DFT results

Compound & Symmetry & Case & Functional & Remark & Result \\
\hline
ordered Cd₀.₂₅Zn₀.₇₅Se & #215 & cobalt interstitial & r2SCAN meta-GGA & - & ΔV on adding one Co atom 16.6 Å3; net cell magnetic moment change ΔM for one added Co atom 1.52 μ_B \\
Cs2K2TeO5 & P42/mnm & interstitial Co & r2SCAN meta-GGA & - & ΔV on adding one Co atom 44.2 Å3; net cell magnetic moment change ΔM for one added Co atom 3 μ_B \\
orthorhombic perovskite PbZrO₃ & #55 & cobalt interstitial & r2SCAN meta-GGA & - & ΔV on adding one Co atom 24.2 Å3; net cell magnetic moment change ΔM for one added Co atom 1 μ_B \\
Co3Pt5 & Cmmm & interstitial Co & r2SCAN meta-GGA & - & ΔV on adding one Co atom 12.3 Å3; net cell magnetic moment change ΔM for one added Co atom 3.54 μ_B \\
Sr₄Bi₆O₁₉ & #197 & cobalt interstitial & r2SCAN meta-GGA & - & ΔV on adding one Co atom 22.0 Å3; net cell magnetic moment change ΔM for one added Co atom 3.97 μ_B \\
ThMg15 & P-6m2 & interstitial Co & r2SCAN meta-GGA & - & ΔV on adding one Co atom 9.0 Å3; net cell magnetic moment change ΔM for one added Co atom 0.00 μ_B \\
Sr₆Cu₃N₅ & #105 & cobalt interstitial & r2SCAN meta-GGA & with one Cu atom pushed out of its site & ΔV on adding one Co atom 19.5 Å3 \\
ZnIn₂GeN₄ & #121 & cobalt interstitial & r2SCAN meta-GGA & - & ΔV on adding one Co atom 20.7 Å3; net cell magnetic moment change ΔM for one added Co atom 1.99 μ_B \\
zircon-type YAsO₄ & #141 & cobalt interstitial & r2SCAN meta-GGA & - & ΔV on adding one Co atom 14.6 Å3 \\
Ni₇PdSi₈ & #2 & cobalt interstitial & r2SCAN meta-GGA & with one Ni atom pushed out of its site & ΔV on adding one Co atom 11.2 Å3 \\
ordered FeGe₀.₅Si₀.₅ & #123 & cobalt interstitial & r2SCAN meta-GGA & - & ΔV on adding one Co atom 56.5 Å3; net cell magnetic moment change ΔM for one added Co atom 0.48 μ_B \\
Gd₃Ga₅O₁₂ garnet & - & cobalt interstitial & r2SCAN meta-GGA & - & ΔV on adding one Co atom 18.6 Å3; net cell magnetic moment change ΔM for one added Co atom 1 μ_B \\